We ran r2SCAN molecular dynamics on the recoil ejection of SiF3 from the surface of bare p(2×2) buckled-dimer (100) surface of silicon modified by adding 13.5 fluorine atoms per square nanometer (one run with SiF3 recoiling as a unit at an initial 4.865 eV along the outward normal, bound to the surface by 1 Si–Si bond, its Si starting 1.24 Å below the uppermost atom, 1.18 nm² supercell at 0 K) and found that its height gain of the SiF3 after 16.03 fs is 0.52 Å, its height gain of the SiF3 after 35.89 fs is 1.07 Å, its height gain of the SiF3 after 55.22 fs is 1.52 Å, its height gain of the SiF3 after 84.64 fs is 2.03 Å, its height gain of the SiF3 after 130.41 fs is 2.52 Å and its height gain of the SiF3 after 195.79 fs is 3.02 Å.